First-principles data

We ran PBEsol on CrAu₄ (#87) (+1% uniaxial strain parallel to [100]) and found that its net magnetic moment is 0.8 μB/atom.

When CrTiCN (R3m) (+2% biaxial strain in the (0001) plane) is calculated with WC (remark: not the ground state), the net magnetic moment is 0.5 μB/atom.

We ran PBEsol on Mn₃PtF₈ (#111) and found that its net magnetic moment is 0.2 μB/atom.

When a nanosheet of VS₂ is calculated with r2SCAN (remark: doubtful), the net magnetic moment is 0.3 μB/atom.